First-principles data

## InGa4SbP4 in Cm
HSE results
electron effective mass m*: 0.11 m0